r²SCAN run on orthorhombic MnFe intermetallic [Imma] finished: Drude plasma energy ħΩ_p = 3.56 eV, root mean square (RMS) electron velocity on the Fermi surface = 3.53 ×10⁵ m/s, ρ0 × λ = 15.0 ×10⁻¹⁶ Ω m², plasma frequency along the direction where it is lowest = 2.03 eV, plasma frequency along the direction where it is highest = 4.76 eV, ρ × λ (best axis) = 8.86 ×10⁻¹⁶ Ω m²
r²SCAN run on Pb2MnNpS5 [Cmc21] finished: ΔEf = -1.15 eV per atom